According to r²SCAN, Sc5MgRh4 (space group P4/mmm) has an E_form of -0.87 eV/atom.